{"formula": "titanium silicide (Ti₅Si₃)", "sg": "P6₃/mcm, No. 193", "case": "indium diffusion via vacancies, substitutional on the Ti site, paired with a Ti vacancy, chemical potentials limited by the elemental phases or spontaneous vacancy formation, competing compounds neglected", "xc": "PBEsol on r²SCAN geometries", "remark": "the same calculation in r2SCAN missed its lab check; an upper bound; diffusion in real samples may be far faster", "activation energy of diffusion with equilibrium vacancies, Ti-rich [eV]": 5.41, "activation energy of diffusion with equilibrium vacancies, Si-rich [eV]": 4.07}
{"formula": "otherwise adsorbate-free AlSb(110) surface", "case": "reaction C2H5* → H* + C2H4(g) (β-hydride elimination; the group's β H atom goes to a surface Sb atom that is bonded to its site) at two bonded surface atoms (Al-C2H5 and bare Sb), surface cell area 1.61 nm²", "xc": "HSE06-D3(BJ)//r²SCAN+rVV10", "remark": "not checked against measurements", "overall reaction energy, products separated [eV]": 2.19, "pre-desorption reaction energy (to adsorbed products) [eV]": 1.40, "desorption energy E_des (gaseous product) [eV]": 0.79}
{"formula": "reaction MoH2(cyclo[CCHCHCHCH])(Cp)* → MoH2(Cp)* + cyclo[CCHCHCHCH]* on Si-terminated Mo5Si3(110)", "xc": "rev-vdW-DF2", "remark": "this method puts whole depositions too far uphill", "ΔE of reaction with adsorbates at infinite separation [eV]": -0.87}
{"formula": "monoclinic HfO₂", "sg": "P2₁/c, No. 14", "case": "yttrium atom occupying a hafnium lattice site neighboring a tungsten atom occupying a hafnium lattice site, charge 0, spin 1/2, about C1 symmetry, nucleus: Hf with 7 O at 2.04 to 2.23 Å, 3.4 Å from the atom with the most spin", "xc": "DD-PBE0 on HSE06 geometries", "remark": "hardly checked against measurements for such a metal; the isotropic part lacks core polarization", "isotropic hyperfine coupling constant of ¹⁷⁷Hf [MHz]": 27.2, "¹⁷⁷Hf anisotropic hyperfine parameter b (A∥ = a + 2b) [MHz]": 0.97}
{"formula": "a Si vacancy near the interface of HfO2/SiO2 on Si(110)", "case": "6.5 Å into the Si from interface 1, the upper (110) face of Si against SiO2, at a site bonded to 4 Si, Fermi level at the VBM of Si, against Si", "xc": "hybrid DFT (HSE06)", "remark": "one site in one model; a nearby site is lower; a lower state of another sort isn't counted; a broken-symmetry spin state; not checked against measurements", "formation energy for a defect charge of 0 [eV]": 3.62}
{"formula": "corundum (Al₂O₃)", "case": "tantalum atom occupying an aluminum lattice site, spin-1/2 center with charge +1 and roughly C1 symmetry", "xc": "r²SCAN on HSE06 geometries", "total spin population on the Al atoms [electrons]": 0.03, "total spin population on the O atoms [electrons]": 0.26, "total spin population on the Ta atoms [electrons]": 0.71}
{"formula": "pristine GaN(112̄0)", "case": "reaction Zn(C2H5)2(g) → ZnC2H5* + C2H5* (dissociative adsorption; ZnC2H5 goes to the N atom and C2H5 to the Ga atom) at two bonded surface atoms (bare Ga and bare N), 1.14 nm² surface cell", "xc": "r²SCAN+rVV10", "d_Zn–N (newly formed bond, final state) [Å]": 1.86, "d_C–Ga (newly formed bond, final state) [Å]": 1.97}
{"formula": "InP (F-43m) with Cl on 3.12% of the P sites (6.1×10²⁰ cm⁻³)", "case": "periodic array of neutral dopants, at the undoped r2SCAN+rVV10 lattice, site symmetry m, no spin-orbit coupling", "xc": "LAK on r²SCAN geometries", "remark": "not checked against measurements; the host is distorted throughout the cell; other states lie between the host-like edges", "calculated E_LUMO − E_HOMO of the doped cell over the sampled k-points [eV]": 1.320}